| Crystal | Space group | System | Method | Remark | Electron affinity [eV] |
|---|---|---|---|---|---|
| tetragonal AuBr6Cs2Mn(100) surface | I4/mmm, tetragonal | 15.4 Å thick layer | r2SCAN meta-GGA | - | 5.6 |
| tetragonal Al2MoO6(001) surface | P4_2/mnm, tetragonal | 8.6 Å thick layer | r2SCAN meta-GGA | - | 3.7 |
| rhombohedral CrSiTe3 | R-3, rhombohedral | two-dimensional crystal, 1L | rSCAN | - | 4.5 |
| SnGe4S2Se3 | R3m | (11-20) surface, 5.9 Å film | DFT (PBEsol) | doubtful: the cells may differ in a second way, such as a distortion that only some of them made, so their differences needn't come from the stated change | 4.2 |